Calculations on the reaction [Cd(C₆H₅N₃)(H₂O)₅]²⁺ ⇌ [Cd(C₆H₄N₃)(H₂O)₅]⁺ + H⁺ in aqueous solution (ligand, in any protonation state: benzotriazole) with ωB97M-V/SMD//B3LYP-D4 with no outer waters and a literature proton hydration energy (remark: this method missed its lab check; the method's mean absolute error on like measurements is 4.1 log units) yield a pKa value at 25 °C of 3.6 and a ΔG° of reaction at 25 °C of 20.7 kJ/mol.
With PBE0-D3(BJ)//ωB97X-D3(BJ), we obtain for the gas-phase dissociative electron attachment e⁻ + Ru(CO)(CNMe) → Ru(CNMe)⁻ + CO (CNMe: methyl isocyanide) (remark: not checked against measurements; a ground state's spin is unsure) a thermochemical threshold at 0 K of 1.26 eV.
Calculations on a Zn atom (neighbours O at 1.86, 1.88 and 1.91 Å; nearest metal Zn at 2.74 Å; 2.52 Å from the defect) at an O vacancy (charge +2; the missing O was bonded to 1 In, 1 Ga and 2 Zn; nearest metals Zn at 1.9 Å, Ga at 2.1 Å, Zn at 2.5 Å, In at 3.0 Å and Ga at 3.1 Å) in amorphous InGaZnO4 with LAK on r²SCAN geometries (remark: such values missed their lab check; a learned potential made the glass) yield a ⁶⁷Zn NQCC (C_Q) of 56.4 MHz and a quadrupolar asymmetry of 0.28.
Calculations on a Cu adatom on bare GaAs(110) with DFT (PBEsol) (remark: the same calculation in r2SCAN+rVV10 missed its lab check on barriers; the adatom is metastable, as it's lower once it enters or rearranges the surface) yield an adatom migration barrier for hopping in the most favourable direction of 0.078 eV and a hopping diffusion barrier E_hop along the next-easiest direction after the easiest of 0.933 eV.
With optB88-vdW//r²SCAN+rVV10, we obtain for (1-ethyl-1,4-cyclohexadiene)(ethylbenzene)ruthenium adsorbed on a full inhibitor layer of trimethoxy(propyl)silane (bound by Si(nPr)(OMe)3 → SiC6H15O3* + ½ H2; 1.9 per nm²), less one molecule per cell, on Ru(0001) (clean surface) (1.57 nm² surface unit cell) (remark: not checked against measurements) a ΔE_ads for the molecularly adsorbed state (negative = stable) of -1.54 eV.
Calculations on COOH/IrSi(011), Si-terminated, axes b < a < c with r²SCAN+rVV10//rev-vdW-DF2 (remark: the same calculation in rev-vdW-DF2 missed its lab check) yield a formation energy relative to H₂O(g), CH₄(g) and H₂(g) of 0.74 eV.
With transition-state theory on rev-vdW-DF2//r²SCAN+rVV10, we obtain for the reaction Hf(OtBu)4 → C16H35HfO4* + H* (by C-H scission; Hf(OtBu)4 = tetrakis(tert-butoxo)hafnium) at a full inhibitor layer of 3-hexyne (bound by hexyne → C6H9* + ½ H2; 3.4 per nm²), less one molecule per cell, on W(110) (clean surface) (supercell area 1.48 nm², p_gas = 10 Pa) (remark: not checked against measurements; an unconfirmed saddle; its electronic state is in doubt; with estimated vibrations) an activation energy for reaction out of the adsorbed state from the Arrhenius equation at 250 °C of 0.90 eV and a log10(k/s⁻¹) from the adsorbed state at 250 °C of 1.0.
Calculations on the etch step (*Si)2(*SiH)GeF + HF(g) → (*Si)(*SiH)GeF2 + *SiH (HF breaking the Ge-Si back bond) on 2×1-reconstructed Si₀.₅Ge₀.₅(100) surface, one H per dimer atom (reactant-state bonds at one Ge centre: r(Ge–F) = 1.76 Å, r(Ge–Si) = 2.40/2.41/2.45 Å, cell area = 1.22 nm²) with r²SCAN+rVV10 (remark: one random arrangement of the alloy) yield a d(Ge–F) of the new bond in the product of 1.74 Å and a d(Si–H) of the new bond in the product of 1.49 Å.
Calculations on rutile TiO2 with 4 interstitial H and 1 Ti vacancy in 16 formula units (lowest-energy configuration found, zero stress, space group C2/m, axes of the ideal rutile cell with a ≤ b) with DFT-LDA (remark: the same calculation in PBEsol on the r2SCAN+rVV10 structure missed its lab check) yield a high-frequency dielectric constant along a of 6.83, a b-axis optical permittivity of 6.83 and an ε∞ along c of 8.10.
Calculations on near-interface regular oxygen atom, a-SiO₂ on a-InGaZnO₄ (1.3 Å into the amorphous InGaZnO4 from interface 1, total charge +1, reaction: O-H → H on another O, sought towards the channel's middle) with r2SCAN meta-GGA (remark: one path at one site in one model; may include a change elsewhere in the stack; not checked against measurements) yield an activation energy of the forward reaction of 0.86 eV, an activation energy for the reverse reaction, Ea,r of 0.53 eV and a ΔE = E_final − E_initial of 0.33 eV.
Calculations on F_Si in CsCl-type RuSi(110) (Ru/Si termination, site depth 2.1 Å) with r²SCAN+rVV10 on rescaled rev-vdW-DF2 geometries (remark: the same calculation in rev-vdW-DF2 missed its lab check on pure metals) yield a reaction energy for substituting F for Si, consuming HF(g) and yielding ½ H₂(g) and Si(s) of 4.23 eV and an energy of segregation from the corresponding site 4.2 Å deep to this site (negative if favorable) of 0.45 eV.
Calculations on one Cl2 molecule in H-free amorphous silicon oxycarbide with 9 at.% C (Si₄₂C₁₀O₆₄ model) (single-cell bottleneck in a ring containing 9 silicon and 9 oxygen atoms, center-to-nearest-atom distance 2.43 Å in the pristine glass, closest approach 2.63 Å between Cl and O, evaluated at the transition state) with r²SCAN+rVV10 (remark: the glass is a bond-switching model; for the intact gas, which may also react with the glass) yield a highest harmonic eigenfrequency of the guest with the glass immobilised of 560 1/cm, a 2nd highest harmonic frequency of the guest (host atoms fixed) of 220 1/cm, a 3rd highest harmonic frequency from the guest-only partial Hessian of 160 1/cm, a 4th highest guest harmonic frequency in the frozen-host approximation of 140 1/cm and a 5th highest guest harmonic frequency in the frozen-host approximation of 100 1/cm.